PBE+D2 run on B1 magnesium monoxide, (001) surface plane, 8.4 Å slab finished: CBM depth below vacuum = 1.6 eV; vs measured: MgO (rocksalt, Fm-3m): electron affinity 0.85 eV (300 K)
PBE+D3 run on scheelite-type bismuth orthoarsenate, (001) surface plane, 5.8 Å slab finished: CBM depth below vacuum = 4.2 eV